| formula | symmetry | system | theory | remark | result |
|---|---|---|---|---|---|
| NaNbSe2 | P63/mmc | +1.2% biaxial strain in the (0001) plane | DFT-PBEsol | - | harmonic mean of the directional hole effective masses 0.744 m0; E_strain 2.449 meV/atom; mean in-plane normal stress in the tension-positive convention 1.818 GPa |
| Cd3ZnS3Se | #6 | +0.75% uniaxial strain along [010] | DFT-PBEsol | - | harmonic mean of the directional hole effective masses 0.298 m0; E_strain 0.178 meV/atom; axial stress under uniaxial loading (tensile positive) 0.401 GPa |
| HfSO5 | #62 | - | DFT-PBE | doubtful | harmonic mean of the directional hole effective masses 1.676 m0 |
| Hf2ZrTiO8 | C222 | +2.4% biaxial strain in the (001) plane | DFT-PBE | doubtful | harmonic mean of the directional hole effective masses 2.026 m0 |